formula, system, theory, remark, result
"α-quartz SiO2(0001) with 9.7 geminal silanols per nm², Cl-substituted at 9.7 OH sites per nm²", "one impact of a neutral 25 eV Ar atom, normal incidence, impact parameters 1.93 Å to Cl (0.7 Å above the surface) and 0.54 Å to O (1.4 Å below), slab at 0 K, depth measured from the topmost host atom, positive inward", r2SCAN molecular dynamics, "the total energy wasn't well conserved; one trajectory, not a mean", total kinetic energy of the slab atoms after 1.2 fs 0.00 eV; total kinetic energy of the slab atoms after 7.1 fs 0.00 eV; total kinetic energy of the slab atoms after 13 fs 0.00 eV; total kinetic energy of the slab atoms after 19 fs 0.07 eV; total kinetic energy of the slab atoms after 25.1 fs 0.43 eV; total kinetic energy of the slab atoms after 31.4 fs 1.07 eV
AlN(0001) fully capped at the top Al atoms by NH2 (three in four) and NH3 (one in four), "one impact of a neutral 25 eV Ar atom, normal incidence, trajectory passing 0.88 Å from a H atom 0.5 Å above the top and 0.77 Å from a H atom 0.3 Å above the top, slab at 0 K, depth measured down from the host's highest atom, negative above it", r2SCAN molecular dynamics, "the total energy wasn't well conserved; one trajectory, not a mean", total kinetic energy of the slab atoms after 1.2 fs 0.00 eV; total kinetic energy of the slab atoms after 7.1 fs 0.00 eV; total kinetic energy of the slab atoms after 13 fs 0.19 eV; total kinetic energy of the slab atoms after 20.4 fs 4.60 eV; total kinetic energy of the slab atoms after 35.5 fs 14.21 eV; total kinetic energy of the slab atoms after 71.1 fs 7.01 eV
"fluorinated monoclinic HfO2(-111), with 18.3 F per nm², after adding 3.1 HF per nm²", "one impact of a neutral 25 eV Ar atom, straight down the normal, aimed 1.60 Å off the F atom sitting 2.5 Å below the top and 0.76 Å off the F atom sitting 3.6 Å below the top, slab at 0 K, depth measured downward from the host's highest atom, negative above", r2SCAN molecular dynamics, "the total energy wasn't well conserved; one trajectory, not a mean", total kinetic energy of the slab atoms after 1.2 fs 0.00 eV; total kinetic energy of the slab atoms after 7.1 fs 0.00 eV; total kinetic energy of the slab atoms after 13 fs 0.00 eV; total kinetic energy of the slab atoms after 18.9 fs 0.01 eV; total kinetic energy of the slab atoms after 24.9 fs 0.04 eV; total kinetic energy of the slab atoms after 30.8 fs 0.07 eV
"Cl/Si(100)-(2×1) (two Cl per dimer, one on each atom)", "one impact of a neutral 50 eV Ar atom, incident at 30° from the normal, on a line that passes 1.19 Å from Cl 1.9 Å above the top and 1.03 Å from Si 1.2 Å below the top, slab at 0 K, depths below the host's highest atom, negative above it", r2SCAN molecular dynamics, "one trajectory, not a mean", total kinetic energy of the slab atoms after 23.1 fs 8.46 eV; total kinetic energy of the slab atoms after 28.3 fs 11.67 eV; total kinetic energy of the slab atoms after 60.5 fs 29.03 eV; total kinetic energy of the slab atoms after 132.5 fs 15.01 eV; total kinetic energy of the slab atoms after 211.2 fs 15.35 eV; total kinetic energy of the slab atoms after 298 fs 15.48 eV
clean MgO(100), "one impact of a neutral 15 eV Ar atom, normal-incidence trajectory aimed 0.1 Å off the highest atom (O), 0.09 Å from O at the top and 0.10 Å from Mg at depth 2.1 Å below the top, slab at 0 K, depths from the highest host atom, positive downward", r2SCAN molecular dynamics, "the total energy wasn't well conserved; one trajectory, not a mean", total kinetic energy of the slab atoms after 76.3 fs 4.37 eV; total kinetic energy of the slab atoms after 94.1 fs 6.64 eV; total kinetic energy of the slab atoms after 109.1 fs 5.56 eV; total kinetic energy of the slab atoms after 124.1 fs 5.30 eV; total kinetic energy of the slab atoms after 139.1 fs 6.05 eV; total kinetic energy of the slab atoms after 181.1 fs 3.54 eV
unsupported monolayer h-BN, "one impact of a neutral 15 eV Ar atom, at normal incidence onto a 0 K slab, trajectory passing 0.71 Å from B and 0.73 Å from N, both at the top, depths measured from the host's highest atom, positive downward, negative above", r2SCAN molecular dynamics, "one trajectory, not a mean", total kinetic energy of the slab atoms after 95.3 fs 6.35 eV; total kinetic energy of the slab atoms after 122.4 fs 7.54 eV; total kinetic energy of the slab atoms after 164.3 fs 8.02 eV
"β-Si3N4(0001) with 6.0 NH2 and 6.0 NH per nm², after 4.0 exchanges per nm² of NH2 for Cl", "one impact of a neutral 25 eV Ar atom, incident along the normal, on a line that passes 1.45 Å from Cl 0.3 Å above the top and 1.65 Å from H 0.8 Å below the top, slab at 0 K, depths below the host's highest atom, negative above it", r2SCAN molecular dynamics, "one trajectory, not a mean", total kinetic energy of the slab atoms after 41.4 fs 8.37 eV; total kinetic energy of the slab atoms after 44.1 fs 9.16 eV; total kinetic energy of the slab atoms after 96 fs 6.01 eV; total kinetic energy of the slab atoms after 159.1 fs 7.11 eV; total kinetic energy of the slab atoms after 202.6 fs 5.71 eV; total kinetic energy of the slab atoms after 262.6 fs 4.90 eV
rearranged amorphous Al2O3 with F, "one impact of a neutral 50 eV Ar atom, normal incidence, aimed at a point 0.1 Å from the middle of the widest gap between the top atoms, trajectory passing 0.39 Å from Al 1.4 Å below the top and 1.55 Å from O 0.9 Å below the top, slab at 0 K, depth measured down from the host's highest atom, negative above it", r2SCAN molecular dynamics, "one trajectory, not a mean; a learned potential made the glass", total kinetic energy of the slab atoms after 228 fs 10.64 eV